First-principles data

## aqueous Si–N cleavage of the Si(NHSiH3)2F-NHSiH3 cluster model of SiN_x with water as the reactant and H3PO4 as the promoter, 1 M etchant, 3 more waters treated explicitly, associative channel
ωB97M-V/C-PCM//B3LYP-D4 results
remark: this method missed its lab check
relative free energy of TS7 with respect to the isolated reactants (Si-N bond scission, at 25 °C): 48.4 kJ mol⁻¹